First-principles data

Within r2SCAN, ZnPbSn4N2 (P-6m2) (remark: doubtful: it includes the strain energy of another functional's geometry) is found to have an E_f of 0.39 eV atom⁻¹.
Within HSE06, tetragonal Ge4 Pd1 Sc5 (#123) (remark: doubtful: it includes the strain energy of another functional's geometry) is found to have an E_f of -0.71 eV atom⁻¹.
orthorhombic Al3 Pd1 Y4 (#25) was studied in LDA (remark: doubtful: it includes the strain energy of another functional's geometry), where its E_f equals -0.52 eV atom⁻¹.
trigonal As1 O6 Sb1 Sr1 (#162) was studied in MACE-MPA-0 (machine-learned potential), where its E_f equals -1.99 eV atom⁻¹.
Within vdW-DF2, TiWRu3Al3 (Pmm2) (remark: doubtful: it includes the strain energy of another functional's geometry) is found to have an E_f of -0.27 eV atom⁻¹.
hexagonal Ir2 Te1 (#194) was studied in RPA@r2SCAN, where its E_f equals 0.35 eV atom⁻¹.
NiRhAl2 (Fm-3m) was studied in AM05, where its E_f equals -0.83 eV atom⁻¹.
rhombohedral Cd7 S1 Te6 (#160) was studied in optPBE-vdW (remark: doubtful: it includes the strain energy of another functional's geometry), where its E_f equals -0.45 eV atom⁻¹.
orthorhombic S1 Sc3 Se2 (#71) was studied in MACE-MPA-0 (machine-learned potential), where its E_f equals -1.69 eV atom⁻¹.
monoclinic C2H6Cd (#14) was studied in rVV10, where its E_f equals -0.05 eV atom⁻¹.
Within MACE-MPA-0 (machine-learned potential), rhombohedral Ni1 Rh3 (#166) is found to have an E_f of 0.04 eV atom⁻¹.
Within HSE06, tetragonal Ag1 Pt1 Ru6 (#123) is found to have an E_f of 0.41 eV atom⁻¹.